Simulation summary

Within PBEsol+D3, As (Pm-3m) (remark: doubtful) is found to have an average band velocity magnitude at E$_{F}$ of 15.90 10⁵ m/s.